1. (2×2)-O_fcc/Ir(111) at θ_O = 0.25, surface Ir atom (bonded to 9 Ir, and to O of the adsorbate; 1.2 Å below the adsorbate-free surface's top heavy atom; one of 2 alike) beside intact adsorbed RuO4, surface concentration Γ = 0.98 nm⁻²: r2SCAN+rVV10 (remark: a bond of the surface opens) d_min(Ir–Ir) 2.70 Å, longest Ir–Ir bond length 2.77 Å, substrate–adsorbate bond distance d(Ir–O) 1.96 Å